α-cristobalite SiO2(101) surface with 4.9 single silanol groups per nm², Al atom (in C4H10AlO4; bonded to O and C, and to 2 O of the surface) of the adsorbed product of the step O-AlMe(OiPr)* + O3 → O-Al(OiPr)(CH2-OOOH)* (earlier: AlMe2(OiPr) monomer binds at O-H and loses Me as CH4), surface concentration Γ = 0.61 nm⁻²
functional: PBEsol ΔSCF on r²SCAN+rVV10 geometries
remark: its lab check passed, but had no case like this; its calibration, in a metal, may not carry over; the product may have lower forms
E_B(Al 2p3/2) (adsorbate-free surface E_vac = 0, calibrated to one experimental line): 79.55 eV

fluorinated α-Al2O3(0001), with 5.1 terminal F and 5.1 bridging F per nm²
functional: HSE06 ΔSCF on r²SCAN+rVV10 geometries
remark: its lab check passed, but had no case like this; its calibration, in a metal, may not carry over
Al 2p3/2 binding energy (interior line, about 6 Å deep, referenced to the vacuum level, calibrated to one measured line): 82.72 eV